Compound, System, Theory, Remark, "Transition level below conduction band (+1/-1, between each charge's most stable site, counting only the hydride at -1) [eV]", "Transition level below conduction band (+1/-1, between each charge's most stable site) [eV]"
interstitial H in a-InGaZnO4 at a reduced density of 5.53 g/cm³, "simulation cell of 168 atoms, sample ID 1", DFT-r2SCAN, a learned potential made the glass; not checked against measurements; the RPA puts such levels lower in energy, -0.93, -0.53